Calculations on MoNbN2 in I4_1/amd with PW91 yield an electronic DOS in a window of about ±0.2 eV centered on the Fermi energy of 0.597 states/eV per atom. With PBEsol+U, we obtain for SeMoO6 in P4/mmm (at 7.5 GPa) a computed band-gap energy of 0.00 eV.